{"formula": "PdRb2H2", "sg": "No. 139", "xc": "DFT-LDA", "ΔH_f [eV/atom]": -0.37}